SnCGeSi5 (space group #25) was studied in GFN1-xTB (tight binding), where its average volume per atom equals 20.3 Å^3/atom.
Ti2AuB2 (space group #65) was studied in DFT-PBEsol, where its density of states within about 0.2 eV of the Fermi energy equals 0.378 states/eV per atom, its Hill shear modulus equals 137.8 GPa, its E_Hill equals 338.9 GPa, its direction-averaged Drude plasma frequency equals 4.057 eV, its direction-averaged ρλ equals 14.22 10⁻¹⁶ Ω m² and its Poisson's ratio (Hill) equals 0.230.